Ti₆SnSb in Amm2 / r²SCAN / cell volume per atom 17.9 Å³/atom
Ba4SrZn5 in P4/mmm / r²SCAN / cell volume per atom 33.0 Å³/atom
Sr4GeSi3 in Pmm2 / r²SCAN / cell volume per atom 27.9 Å³/atom
Ru₂InSi in P4/mmm / r²SCAN / cell volume per atom 14.4 Å³/atom